DFT results

With r2SCAN with spin–orbit coupling + a Boltzmann size-effect model, we obtain for half-Heusler MgPtSb (orientation-averaged, single crystal, diffuse surface scattering (p = 0)) (remark: not checked against measurements; its bulk resistivity comes from a calculation that missed its lab check) a thin-film resistivity at 295 K and 5 nm thickness of 24.1 μΩ-cm, a thin-film resistivity at 295 K and 10 nm thickness of 18.1 μΩ-cm, a thin-film resistivity at 295 K and 20 nm thickness of 15.0 μΩ-cm and a thin-film resistivity at 295 K and 50 nm thickness of 13.1 μΩ-cm.
Calculations on a Ga atom (with a share of the trapped electrons; neighbours O at 1.86, 1.87 and 1.99 Å; nearest metal Zn at 2.34 Å; 3.66 Å from the defect) at interstitial H (charge -1; as a hydroxyl; nearest metals Zn at 2.4 Å, Zn at 2.5 Å, Zn at 2.6 Å, In at 2.6 Å and Ga at 2.8 Å) in InGaZnO<sub>4</sub> in the amorphous state with HSE06 on r2SCAN geometries (remark: such values missed their lab check; a learned potential made the glass; it may ionize in a larger cell; metals trap two of the electrons, and in HSE06 such forms are almost never as stable as charge +1) yield a C_Q (e²qQ/h) of ⁷¹Ga of 27.3 MHz and a quadrupolar asymmetry parameter η<sub>Q</sub> of 0.46.
With r2SCAN+rVV10, we obtain for tetraisopropoxohafnium adsorbed on a full inhibitor layer of acetylacetone (enol) (bound by Hacac + NH2* → C5H7O2* + NH3; 3.4 per nm²) on a-Si<sub>3</sub>N<sub>4</sub> with an areal density of 4.3 per nm² for NH<sub>2</sub> and 4.3 per nm² for NH (slab cell with a surface area of 1.16 nm²) (remark: crowded by its periodic images; one patch of a glass that a learned potential made; the slab has a lower form) a closest Hf···O contact, Hf of the molecule to O of an inhibitor of 2.23 Å, a Hf height of the precursor above the pristine layer's top heavy atom of 1.8 Å and a q<sub>Bader</sub> of the adsorbed molecule of -0.03 e.
With ωB97X-D3(BJ), we obtain for gaseous Si(SiH3)F2⁻ (singlet, anion of: difluoro(silyl)silicon) a Hirshfeld charge of the central Si atom of -0.10 e, a Hirshfeld charge on SiH3 of -0.32 e and a Hirshfeld charge on each F atom of -0.29 e.
Calculations on Rb<sub>4</sub>Au<sub>7</sub>Sn<sub>2</sub> in R-3m, No. 166 (r²SCAN geometry) with LAK yield a product of bulk resistivity and electron mean free path for current along a, with constant mean free path of 56.2 ×10⁻¹⁶ Ω m², a (ρ₀λ)_c, constant mean free path of 33.7 ×10⁻¹⁶ Ω m² and a ρλ (constant λ, from direction-averaged σ) of 46.0 ×10⁻¹⁶ Ω m².
Calculations on the band of the bend of OH bonded to Si (mixed with the Si-O stretch of OH bonded to Si; the lower in wavenumber of 2 such; one mode per cell) at the reacting site before the step O-H* + O-SiCl3* → (O)2SiCl2* + HCl (earlier: SiCl4 binds at O-H and loses Cl as HCl) on OH-terminated amorphous SiO<sub>2</sub> (4.1 OH nm⁻²) (A<sub>cell</sub> = 1.5 nm²) with r2SCAN+rVV10 (remark: not checked against measurements; one small patch, and a learned potential made the glass) yield an absolute IR intensity A per cell (E-field perpendicular to the surface) of 130 km/mol.
With r2SCAN+rVV10, we obtain for a C atom (in C9H24NO3Si, which has no bond to the surface; bonded to 2 H and 2 C) of reacted (3-aminopropyl)triethoxysilane (turned into C9H24NO3Si (with H from the slab, with no bond to the surface)) on H-covered Ru(0001) (θ = 1 ML, fcc sites) (adsorption density 0.63 nm⁻²) (remark: other products may be lower) a smallest bonded C–H distance of 1.09 Å, a maximum C–H bond length of 1.10 Å, a smallest bond length d(C–C) of 1.52 Å, a C-C bond length (max) of 1.54 Å and a vertical position with respect to the top non-H surface atom prior to adsorption of 4.3 Å.
Calculations on Zr replacing W (Zr<sub>W</sub>) in 2H-WSe<sub>2</sub> in P6<sub>3</sub>/mmc, No. 194 with DD-RSH-CAM (remark: less sure for a partly filled d or f shell; a lower state may be missing) yield an acceptor level (0/-) above E<sub>v</sub> of 0.27 eV and an acceptor level (0/-) below E<sub>c</sub> of 1.23 eV.
Calculations on an O atom (neighbours Ga at 1.81 Å (which has 4 O), Ga at 1.82 Å (4 O), Zn at 1.98 Å (4 O)) in In-Ga-Zn oxide (amorphous, 1:2:1 metal atomic ratio) (defect-free, melt-quenched sample 4, broadened by 1 eV, energy scale aligned to the experimental peak of ZnO) with LAK with a full core hole on r2SCAN geometries (remark: such values missed their lab check; a learned potential made the glass) yield an O K-edge absorption onset at a cross section of 0.25 Mb of 532.75 eV, a normalized first moment of the O K-edge XAS spectrum over 528–548 eV of 538.79 eV and an energy position E<sub>max</sub> of the only O K-edge XAS maximum of 537.0 eV.
Calculations on the dissociation step *IrCl(CO)<sub>3</sub> → *IrCl(CO)<sub>2</sub> + *CO on the (111) facet of Ir with harmonic transition-state theory on r2SCAN+rVV10//rev-vdW-DF2 (remark: the same calculation in rev-vdW-DF2 missed its lab check on barriers; it probably has a faster way to split) yield a 200 °C forward rate constant, log10(k/s⁻¹) of 12.4, a 300 °C forward rate constant, log10(k/s⁻¹) of 12.5, a 400 °C forward rate constant, log10(k/s⁻¹) of 12.5, a log10 k<sub>b</sub> (s⁻¹ per site, unit coverages) at 300 °C of 7.0 and a log10 γ at 300 °C, γ = reaction probability per gas-surface collision of 0.0.
With HSE06 on r2SCAN geometries, we obtain for an O atom (bonded to 3 In and 1 Zn; 3.58 Å from the defect) at interstitial H (charge -1; as H on metal; nearest metals Zn at 1.7 Å, In at 1.9 Å, In at 2.8 Å, Zn at 3.0 Å and Zn at 3.2 Å) in In-Ga-Zn oxide (amorphous, 3:1:2 metal atomic ratio) (remark: such values missed their lab check; a learned potential made the glass; usually not the lowest form at this charge; includes a lasting rearrangement of the glass) a C_Q(¹⁷O) of 1.49 MHz.
Calculations on the P–Au pair (neutral atoms, isolated) (lowest-lying electronic state obtained) with scalar-relativistic r2SCAN yield an energy of the HOMO with the atoms 1.2 Å apart of -5.65 eV, an energy of the HOMO with the atoms 1.3 Å apart of -5.47 eV, an energy of the HOMO with the atoms 1.4 Å apart of -5.39 eV, an energy of the HOMO with the atoms 1.5 Å apart of -5.37 eV, an energy of the HOMO with the atoms 1.6 Å apart of -5.41 eV and an energy of the HOMO with the atoms 1.8 Å apart of -5.54 eV.